r²SCAN+rVV10 gives MoO$_2$Cl$_2$/GaN(10$\bar{1}$0)-(NH$_2$,H) with one NH$_2$ on every top Ga and one H on every top N (adsorbed without dissociation, 1.01/nm²) a Bader net charge on the adsorbed molecule or its fragments of -0.29 e and a vacuum level shift ΔE$_{vac}$ due to adsorption of 1.82 eV. LC-ωPBE-D3(BJ)/SMD//B3LYP-D4 gives OH⁻-induced splitting of Al(OH)$_2$(H$_2$O)-PH$_2$ (AlP model cluster) at its Al–P bond under aqueous conditions (3 more waters included explicitly, 1 mol dm⁻³ etchant, proceeds by hydrolysis) (remark: this method missed its lab check; in ωB97M-V/SMD it lies below a neighboring minimum, so is no barrier from that side; includes the metal's uptake of water; the metal may hold too few waters) a ΔG‡(TS2, H transfer) measured from the separated reactants at 25 °C of -50.3 kJ mol⁻¹. binary-encounter-Bethe (BEB) theory on G0W0 levels//ωB97X-D3(BJ) gives gaseous Bi(OMe)2 (name: dimethoxobismuth) (remark: not checked against measurements) a Maxwellian electron-impact ionization rate coefficient at T$_e$ = 2 eV of 6.5e-16 m³/s, a Maxwellian electron-impact ionization rate coefficient at T$_e$ = 3 eV of 4.2e-15 m³/s, a Maxwellian electron-impact ionization rate coefficient at T$_e$ = 5 eV of 2.3e-14 m³/s and a Maxwellian electron-impact ionization rate coefficient at T$_e$ = 10 eV of 1.1e-13 m³/s. HSE06 predicts that the Al–Sn complex (Al$_\text{Si}$–Sn$_\text{Si}$) in diamond cubic silicon (space group Fd$\bar{3}$m) (N↑ − N↓ equivalent to 1 μB at q = 0 and 0 μB at q = -1) (remark: the pair isn't bound at some charges) has a (0/-1) thermodynamic transition level above the valence band edge of 0.20 eV and a (0/-1) thermodynamic transition level below the conduction band edge of 0.94 eV. ωB97M-V//ωB97X-D3(BJ) predicts that gaseous V(CH3NCH2)(N(CH3)2)3 (remark: a ground state's spin is unsure) has a singlet–triplet gap (E$_S$ − E$_T$) of 32.1 kJ mol⁻¹. rev-vdW-DF2 predicts that an ordered monolayer of the aminosilane C10H16F9NSi (O-H* + R-SiMe2(NMe2) → O-SiMe2R* + HNMe2, R = 1H,1H,2H,2H-perfluorohexyl) on hydroxylated (0001) surface of α-quartz SiO$_2$ (geminal silanols, 9.7 OH/nm²) (3.25 molecules/nm², 2 per cell) has a N$_{gauche}$ in the tails of 0 per cell, an average number of bonds formed with the substrate of 1 per molecule and an average length of the bonds between the molecule's silicon and surface oxygen of 1.69 Å. r²SCAN+rVV10 gives wurtzite GaN with Ca on 8.33% of the cation sites and Sn on 8.33% of the cation sites (stress-free, one quasi-random Ga40Ca4Sn4N48 cell, lowest unconstrained path found for polarization reversal in 48 formula units) (remark: not checked against measurements) a polarization switching barrier of 97.6 meV per formula unit. r²SCAN on HSE06 geometries gives an Ir-for-Hf substitution in m-hafnium oxide (charge state 0, total spin 1/2, approximate point group C1) a total spin population on the Hf atoms of 0.02 electrons, a total spin population on the Ir atoms of 0.71 electrons and a total spin population on the O atoms of 0.27 electrons. HSE06 predicts that a Pt-for-In substitution in bixbyite indium oxide (S$_6$ In site, +2 charge, spin-polarized with 1 unpaired electron(s)) has an on-site spring constant k$_{min}$ of platinum in the most compliant direction of 34.9 eV/Å², an intermediate principal on-site spring constant k$_{mid}$ of platinum of 46.8 eV/Å² and an on-site force constant of Pt along the stiffest direction of 51.3 eV/Å². HSE06 gives a Si vacancy with added 4 H near the interface of amorphous SiO$_2$ on amorphous InGaZnO$_4$ (1.8 Å into the a-SiO$_2$ from interface 1) (remark: one site in one model; shallow levels aren't counted; includes a wider rearrangement of the stack) a q(E$_F$ = E$_{VBM}$), a-InGaZnO$_4$ of 2 e and a stable charge state with the Fermi level at the conduction band minimum of a-InGaZnO$_4$ of 0.00 e. GGA-PBEsol gives random substitution of iridium by silver in cubic iridium (space group Fm$\bar{3}$m) (c = 12.0/100 per lattice site) a typical d$_{NN}$(Ag–Ag) of 2.71 Å, a typical separation of Ag from its nearest Ir neighbour of 2.73 Å and a typical d$_{NN}$(Ir–Ir) of 2.66 Å. r²SCAN ΔSCF on r²SCAN+rVV10 geometries predicts that an O atom (bonded to C, and to Zr of the surface; O-C 1.27 Å, O-surface Zr 2.20 Å) of intact adsorbed W(CO)6 on clean m-ZrO$_2$($\bar{1}$11) (adsorbed at a surface density of 0.75 × 10¹⁴ per cm²) (remark: its lab check passed, but had no case like this) has an E$_B$(O 1s) (adsorbate-free surface E$_{vac}$ = 0, calibrated to one experimental line) of 536.21 eV, an O 1s BE shift from the substrate signal of 1.06 eV, an initial-state contribution to the O 1s core-level shift relative to the substrate peak of 0.35 eV and a final-state (screening) contribution to the O 1s binding energy shift from the substrate line of 0.71 eV. ωB97M-V//ωB97X-D3(BJ) predicts that gaseous Pt(MeCp)Me2(NH2) (name: amidodimethyl(methylcyclopentadienyl)platinum) has a C 2p character of the excess-electron orbital in the rearranged anion of 87 %, a Pt 5d character of the excess-electron orbital in the rearranged anion of 7 % and a spatial extent (rms radius) of the excess-electron orbital in the anion at its rearranged geometry of 2.0 Å. r²SCAN gives an In atom (with a share of the trapped electrons; neighbours O at 2.14, 2.18, 2.21 and 2.33 Å; nearest metal In at 2.94 Å; 1.91 Å from the defect) at an O vacancy (charge 0; the missing O was bonded to 2 In and 1 Zn; nearest metals In at 1.5 Å, In at 1.9 Å, Zn at 2.1 Å, Zn at 3.6 Å and In at 3.6 Å) in amorphous In-Zn-O with In:Zn = 2:1 (remark: not checked against measurements; a learned potential made the glass; includes a lasting rearrangement of the glass; with the core hole its sign may differ) an initial-state In 1s binding energy relative to the average for indium in the defect-free film of 0.15 eV and an In 1s binding energy shift without final-state effects, relative to the same atom in the absence of the defect of 0.10 eV. HSE06 gives an O vacancy near the interface of Al2O3 on As-terminated GaAs(001) (5.9 Å into the amorphous Al2O3 from interface 1, the upper As-terminated (001) face of GaAs against Al2O3, at a site bonded to 3 Al, Fermi level at the VBM of GaAs, against O2 molecules) (remark: one site in one model; includes a wider rearrangement of the stack; not converged with the cell's size; a lower structure may be missing; not checked against measurements) a formation energy of the +2 charge state of 7.46 eV. r²SCAN predicts that antisite B on the N sublattice in c-boron nitride (charge state +4) has a Bader charge of one B atom 0.7 Å from the defect center of 1.25 e, a mean QTAIM charge q(B) of 3 atoms 1.7 Å from the centre of the defect of 2.10 e, a mean QTAIM charge q(N) of 3 atoms 2.0 Å from the centre of the defect of -2.29 e, a mean QTAIM charge q(B) of 4 atoms 2.5 Å from the centre of the defect of 2.20 e, a mean QTAIM charge q(N) of 2 atoms 2.6 Å from the centre of the defect of -2.19 e and a mean QTAIM charge q(N) of 3 atoms 3.1 Å from the centre of the defect of -2.20 e. transition-state theory on r²SCAN+rVV10 with PBEsol's prefactor gives a Sn monomer at a close-packed step on Nb(110) (remark: this method missed its lab check on barriers; the program warned about an electronic state; the slab's magnetism may be an artefact; the prefactor is assumed, and may be tenfold off) a single-path rate of adatom descent at the step via atomic exchange at 25 °C of 730000 s⁻¹, a single-path rate of adatom descent at the step via atomic exchange at 100 °C of 1.3e+07 s⁻¹, a single-path rate of adatom descent at the step via atomic exchange at 250 °C of 3.7e+08 s⁻¹ and a single-path rate of adatom descent at the step via atomic exchange at 400 °C of 2.3e+09 s⁻¹. r²SCAN on HSE06 geometries gives the F–P complex (F$_\text{O}$–P$_\text{Si}$) in orthorhombic disilicon dinitride oxide (space group Cmc2$_1$) (charge +1, spin 1/2, about C1 symmetry, nucleus: N with 1 P at 1.64 Å and 2 Si at 1.76 to 1.78 Å, 1.64 Å from the atom with the most spin) a ¹⁴N quadrupole coupling constant e²qQ/h of -2.51 MHz and a Voronoi spin population of the atom of 0.135 electrons. r²SCAN predicts that Au_Ta in a-Ni$_{50}$Ta$_{50}$ (mean of the per-site values) (remark: a learned potential made the glass) has an electrons lost by Au according to Bader charge analysis of -1.19 e, a V$_{Bader}$(Au) of 19.8 Å³, a μ(Au) of 0 μ_B and a NN distance around Au of 2.52 Å. r²SCAN+rVV10 gives polar orthorhombic (Pca21) Hf$_{0.5}$Zr$_{0.5}$O$_2$ with Ti on 12.5% of the cation sites ((111) film, +2% epitaxial strain, one Hf$_{14}$Zr$_{14}$Ti$_4$O$_{64}$ SQS supercell) an effective coordination number of titanium of 5.5, an average bond length l$_{av}$ of Ti of 1.980 Å, an effective coordination number of hafnium of 6.5, an average bond length l$_{av}$ of Hf of 2.127 Å, an effective coordination number of zirconium of 6.4 and an average bond length l$_{av}$ of Zr of 2.139 Å. r²SCAN+rVV10 gives NO precursor or reactant on an unpassivated β-Si$_3$N$_4$(0001) surface (adsorbed without dissociation, 0.67/nm²) (remark: the surface is metastable, as it has a lower form) a distortion energy of the surface on adsorption of 2.87 eV, an energy cost of distorting the adsorbate from its free geometry to its adsorbed geometry of 1.10 eV, an adsorbate-surface interaction energy E$_{int}$ at the adsorbed geometry of -6.16 eV, an E$_c$^nl contribution to E$_{ads}$ of -0.16 eV, a change in vibrational zero-point energy (ZPE) due to adsorption of 0.11 eV and a largest harmonic wavenumber of the adsorbed species of 1365 cm-1. r²SCAN predicts that an extra Sr atom in PSG with P:Si = 1:8 (E$_F$ = E$_g$/2 above the VBM) (remark: not checked against measurements; the glass is a bond-switching model) has a most stable charge state of 2 e. LAK on r²SCAN geometries predicts that an O atom (bonded to 1 Ga and 3 Zn; 3.00 Å from the defect) at an O vacancy holding one H (charge +1; as H on metal; the missing O was bonded to 2 Ga and 1 Zn; nearest metals Ga at 1.9 Å, Ga at 2.0 Å, Zn at 2.6 Å, Zn at 3.0 Å and Zn at 3.4 Å) in amorphous Ga-Zn oxide (Ga:Zn = 1:5) (remark: such values missed their lab check; a learned potential made the glass; the sign means little, as η is near 1) has a C_Q (e²qQ/h) of ¹⁷O of 3.22 MHz. RPBE gives diffusion of the Ti vacancy along the Σ13 (510)[001] symmetric tilt grain boundary in rock-salt TiN (remark: not checked against measurements) a migration energy along [001] of 2.70 eV, a migration energy along [1$\bar{5}$0] of 3.54 eV, an excess migration barrier over bulk for the easiest direction of -0.84 eV and a migration barrier in the easiest direction minus the bulk's, plus the segregation energy of -1.36 eV. rev-vdW-DF2 gives the band of the torsion of OH bonded to Sn (one mode per cell) at the reacting site after the step O-SnMe3* + H2O → O-SnMe2(OH)* + CH4 (earlier: SnMe4 binds at O-H and loses Me as CH4) on amorphous InGaZnO$_4$ surface with 6.9 OH groups per nm² (1.2 nm² surface cell) (remark: not checked against measurements; one small patch, and a learned potential made the glass; the product may have lower forms; less sure, as it couples to atoms that were held) an infrared intensity per cell for polarization perpendicular to the surface of 6.2 km/mol. r²SCAN gives the 10 non-hydroxyl O atoms (those within 4 Å of the defect) at interstitial H (charge +1; as a hydroxyl; nearest metals Zn at 2.4 Å, Ga at 2.4 Å, In at 2.6 Å, In at 2.6 Å and In at 2.7 Å) in In-Ga-Zn oxide (amorphous, 1:2:1 metal atomic ratio) (remark: not checked against measurements; a learned potential made the glass; without the cell's charged background, about 0.2 eV higher per unit of positive charge) an initial-state contribution to the mean oxygen 1s binding-energy shift from the same atoms in the absence of the defect of 0.21 eV. PBEsol ΔSCF on r²SCAN+rVV10 geometries gives a C atom (bonded to H, 2 C and Co; one of 5 alike) of intact adsorbed CoCp2 on clean (010)-oriented NiSi surface (Pnma convention, b shorter than a and c) (adsorbed at a surface density of 0.89 × 10¹⁴ per cm²) (remark: not checked against measurements; the thin slab distorts; the surface is metastable, as it has a lower form; partly dissociated, with a bond stretched by over 18%; a bond of the surface opens) a work-function-corrected C 1s binding energy shift vs. C with 4 bonded H neighbours in CH$_4$ vapour (Φ of the adsorbate-free surface added) of -1.43 eV. harmonic transition-state theory on r²SCAN+rVV10//rev-vdW-DF2 gives the reaction SiH2OC(CF3)(CHC(CF3)(O))* → SiHOC(CF3)(CHC(CF3)(O))* + H* on Rh(100) (remark: the same calculation in rev-vdW-DF2 missed its lab check on barriers; the saddle is mainly another motion than the bond's breaking; further bonds break past the saddle) a log10 k$_f$(200 °C) in s⁻¹ of 12.5, a log10 k$_f$(300 °C) in s⁻¹ of 12.5, a log10 k$_f$(400 °C) in s⁻¹ of 12.5 and a 300 °C reverse rate constant per site at unit coverages, log10(k/s⁻¹) of 2.0. transition-state theory with Eckart tunneling on PBE0-D3(BJ)//ωB97X-D3(BJ) gives the gas-phase conversion of SiHCl$_2$OCH$_3$ to SiCl$_2$(OCH$_3$)$_2$ via protonolysis by CH$_3$OH with release of H$_2$ (remark: the same calculation in ωB97M-V missed its lab check on rates) a log10 k at 100 °C (high-pressure limit, k in cm³ molecule⁻¹ s⁻¹) of -29.8, a log10 k at 200 °C (high-pressure limit, k in cm³ molecule⁻¹ s⁻¹) of -26.8, a log10 k at 300 °C (high-pressure limit, k in cm³ molecule⁻¹ s⁻¹) of -24.7 and a log10 k at 400 °C (high-pressure limit, k in cm³ molecule⁻¹ s⁻¹) of -23.2. HISS gives a regular near-interface Si–Si bond in SiO$_2$/Si$_{0.75}$Ge$_{0.25}$(001) (Si$_{0.75}$Ge$_{0.25}$ pseudomorphic to Si) (1.6 Å into the Si0.75Ge0.25 from interface 1, total charge 0, reaction: Si-Si + H2S → Si-SH + H-Si) (remark: one path at one site in one model; an end point may not be fully relaxed; the reactants have a lower arrangement; not checked against measurements) an E$_{IS}$ − E(site⁰) − E(H$_2$S, gas) of 0.95 eV. DD-RSH-CAM gives a Pt-for-In substitution in cubic indium aluminum arsenide (InAl$_3$As$_4$) (space group P$\bar{4}$3m) (alloy with an ordered atomic arrangement) a nearest-neighbour Pt–As distance, charge state +2 of 2.43 Å, a Pt dopant offset from the lattice site at q = +2 of 0.06 Å, a nearest-neighbour Pt–As distance, charge state +1 of 2.42 Å, a Pt dopant offset from the lattice site at q = +1 of 0.15 Å, a nearest-neighbour Pt–As distance, charge state 0 of 2.46 Å and a Pt dopant offset from the lattice site at q = 0 of 0.01 Å. HISS gives a V_O–H complex near the Si(001)/HfO$_2$ interface (d = 2.7 Å from interface 1 (upper Si(001)/a-HfO$_2$ interface) into amorphous HfO$_2$) (remark: one site in one model; a nearby site is lower; a lower state of another sort isn't counted; a lower structure may be missing; not checked against measurements) an energy gained on binding a free hydrogen atom when the Fermi level lies at silicon mid-gap of 2.53 eV and a H detachment energy to a free atom (electron chemical potential at the Si conduction band bottom, positive if bound) of 3.23 eV.